Calculated properties

Calculations on orthorhombic Ru6ZrY5 (Immm) with r²SCAN yield a C44 of 43.0 GPa, a C55 of 81.8 GPa and a C66 of 42.8 GPa. Calculations on tetragonal In3PtCa (I4mm) with r²SCAN yield an average QTAIM atomic volume of Ca of 15.6 Å3, an average QTAIM atomic volume of Pt of 29.9 Å3 and an average QTAIM atomic volume of In of 25.6 Å3. Calculations on rhombohedral BeRu3U2 (R-3m) with r²SCAN yield a U-projected spin moment magnitude from a calculation with spin-orbit coupling of 1.07 μB, a Ru-projected spin moment magnitude from a calculation with spin-orbit coupling of 0.19 μB and a total spin mag. moment incl. SO coupling of 2.03 μB per formula unit. Calculations on monoclinic Rb2Fr3AtO6 (C2/m) with r²SCAN yield a hole mass 2° off [101] of 2.7 mₑ, a hole mass 2° off [10−1] of 11 mₑ and a b-axis hole effective mass of 43 mₑ. Calculations on tetragonal Bi3Pt4Sr2Sb (P-4m2) with r2SCAN+rVV10 yield a formation energy per atom of -0.64 eV/atom. Calculations on tetragonal CuCa2SrBa (P4/mmm) with r²SCAN yield a magnetization of 0.009 T and a DOS spin polarization at EF of 1 %. Calculations on tetragonal V2BaP2 (I4/mmm) with r²SCAN yield a C11 of 118 GPa, a C12 of 65.4 GPa, a C13 of 40.2 GPa, a C33 of 131 GPa, a C44 of 46.2 GPa and a C66 of 62.0 GPa. Calculations on tetragonal Sn2Ru2LaB (P4/mmm) with r²SCAN (remark: metallic, and in good metals electrons carry most of the heat) yield a ratio of bulk to shear moduli (K/G) of 1.65, a compressional wave velocity of 5.36 km s⁻¹, a shear sound velocity of 3.10 km s⁻¹, a mean sound velocity vm of 3.44 km s⁻¹, a T_Debye of 386 K and a minimum phonon thermal conductivity of 0.91 W m⁻¹ K⁻¹. Calculations on Y5Hf3N8 (R-3m) with r²SCAN yield an Y-4d N(EF) per eV per Y atom of 0.31, a Hf-5d N(EF) per eV per Hf atom of 0.35 and a N-2p N(EF) per eV per N atom of 0.070. Calculations on Cd(BF4)F (C2/c) with r2SCAN shifted to the HSE06 gap yield a photon energy at which the direct absorption coefficient reaches 1 μm⁻¹ of 7.62 eV, a calculated absorption onset energy minus bandgap of 0.95 eV, a photon energy at which the direct absorption coefficient reaches 10 μm⁻¹ of 8.57 eV, a direct absorption coefficient at 589 nm of 0.00 per μm and an ideal solar conversion efficiency of a 0.5 micron thick PV cell without phonon-assisted absorption of 0.0 %. Calculations on tetragonal AcTlF4 (I41/amd) with r2SCAN shifted to the HSE06 gap yield a photon energy at which the direct absorption coefficient reaches 1 μm⁻¹ of 5.87 eV, a calculated absorption onset energy minus bandgap of 0.12 eV, a photon energy at which the direct absorption coefficient reaches 10 μm⁻¹ of 6.02 eV, a direct absorption coefficient at 589 nm of 0.00 per μm and an ideal solar conversion efficiency of a 0.5 micron thick PV cell without phonon-assisted absorption of 0.0 %. With r²SCAN, we obtain for PtRu2O6 (P-3m1) an effective mass of electrons of 1.70 mₑ.